First-principles data

Q: What does r2SCAN on r2SCAN+rVV10 geometries give for a Wulff-shaped particle of θ (C2/m) Al2O3 (Δμ(H2O) of -1.5 eV w.r.t. an isolated water molecule at 0 K, bulk and surface contributions only) (remark: the same calculation in r2SCAN+rVV10 missed its lab check)?
A: The equivalent sphere diameter below which it is more stable than the α (corundum, R-3c) phase (at that phase's density) is 6.5 nm.